First-principles data

lithium niobium bismuth oxide (Li₂NbBiO₆) (R3̄), (0001) biaxial strain, ε∥ = +2.25%, ε⊥ = 0 by DFT (PBE) → softest optical mode frequency at q = 0 (negative if unstable) 110.6 1/cm, average high-frequency dielectric constant 7.535, zero-frequency electronic refractive index (directional average) 2.745
titanium cobalt nickel silicide (TiCoNi₃Si₁₀) (R3m) by PET-OMat-S (machine-learned potential) → softest optical mode frequency at q = 0 (negative if unstable) 65.66 1/cm
magnesium zinc telluride (MgZnTe₂) (R3m), under 0.5 GPa by DFT (PBEsol) → softest optical mode frequency at q = 0 (negative if unstable) 38.22 1/cm
cubic BaZrO₃, (111) biaxial strain, ε = -2% by DFT (PBE) → softest optical mode frequency at q = 0 (negative if unstable) 78.44 1/cm, average high-frequency dielectric constant 4.874, zero-frequency electronic refractive index (directional average) 2.208, optical birefringence (extraordinary minus ordinary) 0.024; vs experimental value: unstrained BaZrO3 (Pm-3m): electronic permittivity 4